Computed values

Task: estimate the r2SCAN+rVV10 result for a surface Ge atom (bonded to 2 Ge, and to O of the adsorbate; 0.8 Å below the adsorbate-free surface's top heavy atom) beside reacted N2O (split into N2 (with no bond to the surface) and O (on Ge)) on Ge(100)-p(2×2) (clean, buckled dimers) (adsorption density 0.78 nm⁻²) (remark: other products may be lower).
Answer: lower end of the Ge–Ge bond-length range 2.43 Å, largest bonded Ge–Ge distance 2.44 Å and germanium–oxygen bond distance to the adsorbate 1.74 Å